At the r2SCAN level, Rh$_2$Al$_3$(10-10) (space group P-3m1) (10.8 Å thick film) shows a surface energy of 2.1 J/m2.

According to PBEsol, C14 Laves phase BaMg$_2$(10-10) (17.0 Å thick film) has a surface energy of 0.5 J/m2.

According to r2SCAN+SOC, La$_3$Rh$_2$CuIn$_3$(10-10) (space group P-62m) (19.5 Å thick film) has a surface energy of 1.1 J/m2.

According to r2SCAN, Zr$_2$Ni$_4$GaSb(10-10) (space group P-3m1) (10.7 Å thick film) has a surface energy of 2.3 J/m2.

At the r2SCAN level, Nb$_3$W$_2$Mo$_2$(10-11) (space group R-3m) (7.7 Å thick film) shows a surface energy of 3.4 J/m2.

According to MEAM (force field), Mn$_3$Ni(10-10) (space group P6$_3$/mmc) (8.5 Å thick film) has a surface energy of 1.5 J/m2.

According to PET-MAD-S 1.6+D3(BJ) (machine-learned potential), the (100) face of indium sulfide (In$_2$S$_3$) (space group Imm2) (11.8 Å thick film) has a surface energy of 0.6 J/m2.

According to SOGGA, Ba$_6$IrO$_2$(010) (space group C2/m) (8.7 Å thick film) (remark: doubtful: it includes the strain energy of another functional's geometry) has a surface energy of 0.4 J/m2.

According to PBEsol, Ir$_4$Rh$_4$Ni(100) (space group I4/mmm) (8.0 Å thick film) has a surface energy of 3.3 J/m2.

According to HISS, arsenopyrite-type FeAsSe(010) (5.8 Å thick film) (remark: doubtful: it includes the strain energy of another functional's geometry) has a surface energy of 1.1 J/m2.

According to PBEsol, the (100) surface of MgPd8 (space group I4/mmm) (4.1 Å film) has a surface energy of 2.0 J/m2.

At the r2SCAN level, TiPtSi$_2$(100) (space group Pmn2$_1$) (6.0 Å thick film) (remark: doubtful: the reference from which the result counts may be unsound) shows a surface energy of 1.2 J/m2.